Calculated properties

With optB88-vdW, we obtain for Cd3F2BrCl3 [Fmm2] a ΔH_mix relative to Cd3F2Br4 (I4/mmm) and Cd3F2Cl4 (I4/mmm) of -1.080 meV/atom.